Calculated properties

Calculations on Hf₂ScKO₆ (space group Amm2) (at 5 GPa) with DFT (r2SCAN) yield a longest distance from Sc to its first shell of neighbours of 1.976 Å and a change in volume of -3.031 %.
With DFT (PBE), we obtain for Sc2InN3 (space group Immm) (at 2 GPa) a longest distance from Sc to its first shell of neighbours of 2.288 Å and a change in volume of -1.056 %.
With DFT (PBEsol), we obtain for Sn₄NbSc (space group F222) a longest distance from Sc to its first shell of neighbours of 3.191 Å.
Calculations on ordered Sc₀.₈In₀.₂N (space group C2/m) (-2% uniaxial strain along [100]) with DFT (PBEsol) yield a longest distance from Sc to its first shell of neighbours of 2.269 Å and a mean transverse strain of 0.424 %.
With DFT (PBEsol), we obtain for Sc₂YN₃ (space group Immm) (-0.5% uniaxial strain along [100]) a longest distance from Sc to its first shell of neighbours of 2.316 Å and a mean transverse strain of 0.097 %.
Calculations on In₂Sc₅N₇ (space group C2/m) (+1.6% biaxial strain in the (010) plane) with DFT (PBEsol) yield a longest distance from Sc to its first shell of neighbours of 2.306 Å and a strain normal to the (010) plane of -0.776 %.
With DFT (PBEsol), we obtain for Sc₂La₃N₅ (space group C2/m) (+1% biaxial strain in the (001) plane) a longest distance from Sc to its first shell of neighbours of 2.629 Å and a strain normal to the (001) plane of -0.662 %.
Calculations on InSc₄Y₃N₈ (space group Pm) (at 1.5 GPa) with DFT (PBE) yield a longest distance from Sc to its first shell of neighbours of 2.434 Å and a change in volume of -0.854 %.
With DFT (r2SCAN), we obtain for AlScYN₃ (space group Imm2) (+3.6% biaxial strain in the (001) plane) a longest distance from Sc to its first shell of neighbours of 2.421 Å and a strain normal to the (001) plane of -1.413 %.
Calculations on AlSc₅N₆ (space group C2/m) (-2% biaxial strain in the (001) plane) with DFT (PBE) yield a longest distance from Sc to its first shell of neighbours of 2.308 Å and a strain normal to the (001) plane of 1.109 %.
With DFT (PBEsol), we obtain for YSc2GaN4 (space group Cm) (at 16 GPa) a longest distance from Sc to its first shell of neighbours of 2.289 Å and a change in volume of -7.322 %.
With DFT (r2SCAN), we obtain for In₂Sc₂YN₅ (space group Imm2) (-1% biaxial strain in the (001) plane) a longest distance from Sc to its first shell of neighbours of 2.318 Å and a strain normal to the (001) plane of 0.573 %.
With DFT (PBE), we obtain for NbScN₂O (space group Cmmm) (-1% uniaxial strain along [010]) a longest distance from Sc to its first shell of neighbours of 1.868 Å and a mean transverse strain of 0.372 %.
Calculations on Y6ScInN8 (space group C2/m) (+1% biaxial strain in the (001) plane) with DFT (PBEsol) yield a longest distance from Sc to its first shell of neighbours of 2.336 Å and a strain normal to the (001) plane of -0.563 %.
With DFT (PBE), we obtain for ordered Ga₀.₂₅Sc₀.₇₅N (space group Pmm2) (at 4 GPa) a longest distance from Sc to its first shell of neighbours of 2.243 Å and a change in volume of -2.363 %.
With DFT (PBE), we obtain for wolframite-type ScTaO4 (space group P2/c) (-1.5% uniaxial strain along [100]) a longest distance from Sc to its first shell of neighbours of 2.185 Å and a mean transverse strain of 0.580 %.
Calculations on TaScMg₂ (space group Pmm2) (+0.8% biaxial strain in the (001) plane) with DFT (PBEsol) yield a longest distance from Sc to its first shell of neighbours of 3.186 Å and a strain normal to the (001) plane of -0.848 %.
With DFT (r2SCAN), we obtain for Al₃Sc₂B₃N₈ (space group Pm) (at 8 GPa) a longest distance from Sc to its first shell of neighbours of 2.263 Å and a change in volume of -3.522 %.
Calculations on ScZr3Si4 (space group Imm2) (+3% biaxial strain in the (001) plane) with DFT (PBE) yield a longest distance from Sc to its first shell of neighbours of 2.948 Å and a strain normal to the (001) plane of -1.254 %.
With DFT (PBEsol), we obtain for ScCoSi (space group Pnma) (-0.75% uniaxial strain along [100]) a longest distance from Sc to its first shell of neighbours of 3.285 Å and a mean transverse strain of 0.230 %.
Calculations on Y2ScAlN4 (space group P2/m) (at 4 GPa) with DFT (r2SCAN) yield a longest distance from Sc to its first shell of neighbours of 2.267 Å and a change in volume of -2.005 %.
With DFT (PBE), we obtain for GaAlIn₂Sc₂N₆ (space group Pm) (-0.5% biaxial strain in the (010) plane) a longest distance from Sc to its first shell of neighbours of 2.348 Å and a strain normal to the (010) plane of 0.269 %.
Calculations on InScO₂Se (space group P2/m) (at 20 GPa) with DFT (PBEsol) yield a longest distance from Sc to its first shell of neighbours of 1.941 Å and a change in volume of -15.26 %.
Calculations on ordered Sc₀.₇₅Al₀.₂₅N (space group C2/m) (-0.8% biaxial strain in the (001) plane) with DFT (PBEsol) yield a longest distance from Sc to its first shell of neighbours of 2.247 Å and a strain normal to the (001) plane of 0.497 %.